r²SCAN predicts that a 2D sheet of CdPSe3 (+1% in-plane biaxial strain) (remark: doubtful) has an ionisation energy of 5.97 eV.

r²SCAN gives a 2D sheet of ordered W0.5Mo0.5Te2 (+1% uniaxial strain along the shortest lattice vector) an ionisation energy of 4.80 eV.

GGA-PBEsol predicts that a 2D sheet of GeBrI (+1% in-plane biaxial strain) (remark: doubtful) has an ionisation energy of 6.37 eV.

GGA-PBE gives a sheet of MoSe2 (-1% biaxial strain in its plane) an ionisation energy of 5.27 eV.

GGA-PBE gives a 2D sheet of GaBiSeTe2 (in the BiSbSeTe2 lattice) an ionisation energy of 5.46 eV.

HSE03 gives a 2D sheet of ordered Hf0.75Zr0.25Se2 (+6% uniaxial strain along the shortest lattice vector) an ionisation energy of 6.04 eV.

GGA-PBE gives a sheet of In2NCl an ionisation energy of 5.57 eV.

GGA-PBE gives a sheet of VTe2 (on the lattice of WTe2) an ionisation energy of 5.01 eV.

rSCAN predicts that a sheet of GeBiSbSe4 (remark: doubtful) has an ionisation energy of 5.14 eV.

HSE predicts that a 2D sheet of Sc2SeTe2 (in-plane uniaxial ε = +2.4%, ⊥ shortest lattice translation, other dimensions kept constant) has an ionisation energy of 5.74 eV.

WC predicts that a 2D sheet of GeSc2Te4 (ε_xx = +2.4%, other strain components zero, x ∥ shortest lattice vector) has an ionisation energy of 5.39 eV.

DFT-LDA predicts that a sheet of GaTe (+1% biaxial strain in its plane) has an ionisation energy of 5.42 eV.

HSE predicts that a sheet of Y2Te2S has an ionisation energy of 6.16 eV.

r²SCAN predicts that a 2D sheet of ordered AlSe0.5S0.5 has an ionisation energy of 6.20 eV.

GGA-PBEsol gives a 2D sheet of InBiSb2Te6 (+1.2% in-plane biaxial strain) (remark: doubtful) an ionisation energy of 5.07 eV.

PBE0@PBE gives a 2D sheet of ordered SnS0.5Se1.5 an ionisation energy of 6.93 eV.

GGA-PBE predicts that a 2D sheet of WS2 (in the WSe2 lattice) has an ionisation energy of 5.46 eV.

GGA-PBEsol predicts that a 2D sheet of HfSeTe (+3% in-plane biaxial strain) (remark: doubtful) has an ionisation energy of 4.80 eV.

PW91 gives a sheet of Ge2MoCrTe6 (+2% uniaxial strain in its plane, at right angles to a shortest lattice vector, other dimensions held) an ionisation energy of 5.17 eV.

GGA-PBEsol gives a 2D sheet of ordered MoS0.5Se1.5 (+0.8% in-plane biaxial strain) (remark: doubtful) an ionisation energy of 5.69 eV.

r2SCAN+D3(BJ) gives a 2D sheet of S3Br an ionisation energy of 5.45 eV.

MS2 predicts that a 2D sheet of HfSSe has an ionisation energy of 5.99 eV.

GGA-PBE gives a 2D sheet of HfSe2 (-0.5% in-plane biaxial strain) an ionisation energy of 6.46 eV.

r²SCAN gives a 2D sheet of PbSe (uniaxial strain ε_yy = -1%, y in-plane and ⊥ shortest lattice vector) an ionisation energy of 4.55 eV.